Calculated properties

* hexagonal lanthanum(III) oxide, F_O-Y_La pair, charge +1, on the O site with 6 La at 2.73 Å, atom: Y with 6 O at 2.20 to 2.58 Å and 1 F at 2.86 Å, part of the defect: r2SCAN ground-state partial charge on yttrium from Bader analysis 2.19 e
* bixbyite yttrium(III) oxide, Al_Y-Hf_Y pair, -1 charge state, on two yttrium sites, one coordinated by 6 O at 2.25 to 2.33 Å and the other by 6 O at 2.28 Å: r2SCAN QTAIM charge of a single Y atom 3.3 Å away from the defect centre 2.16 e, 3-atom average of the O net atomic charge (Bader) at 3.3 Å from the defect center -1.44 e, QTAIM charge of a single Y atom 3.8 Å away from the defect centre 2.17 e, QTAIM charge of a single Y atom 4.0 Å away from the defect centre 2.20 e, QTAIM charge of a single O atom 4.4 Å away from the defect centre -1.45 e, QTAIM charge of a single Y atom 4.5 Å away from the defect centre 2.16 e
* monoclinic ZrO2 (P21/c), Mg on Zr's site next to Y on Zr's site, charge -1, atom: Y with 7 O at 2.18 to 2.86 Å, part of the defect: r2SCAN ground-state partial charge on yttrium from Bader analysis 2.22 e
* hexagonal molybdenum monophosphide (MoP) (P-6m2), Y_Mo: r2SCAN Bader charge on Y 1.55 e, local magnetic moment on Y 0 μB, trace of the relaxation volume tensor 12.8 Å3, minimum Y-P distance 2.60 Å, minimum Y-Mo distance 3.20 Å
* substitutional Y on the Ti site in amorphous Ti35Al15N50, sample mean, one value per site: r2SCAN (remark: a learned potential made the glass) Bader charge of Y 1.89 e, Bader volume of Y 13.2 Å3, Y magnetic moment 0 μB, shortest interatomic distance from Y 2.21 Å
* anatase (titania), Al_Ti-Y_Ti pair, charge -2, atom: Y with 6 O at 2.10 to 2.25 Å, part of the defect: r2SCAN ground-state partial charge on yttrium from Bader analysis 2.21 e